formula  system  method  remark  core-level Ru 3d5/2 binding-energy shift (relative to the substrate's own line) [eV]
RuAl(110) (clean surface)  surface Ru atom (bonded to 6 Al and 4 Ru, and to C of the adsorbate; 0.1 Å above the adsorbate-free surface's top heavy atom; Ru-Al 2.54 to 2.64 Å, Ru-Ru 2.92 to 3.11 Å, Ru-adsorbate C 2.29 Å) beside reacted W(CO)6 (split into C4O4W (on Al and Ru) and 2 × CO (on Ru)), surface concentration Γ = 1.00 nm⁻²  RPBE ΔSCF on r²SCAN+rVV10 geometries  its lab check passed, but had no case like this; other products may be lower  -0.08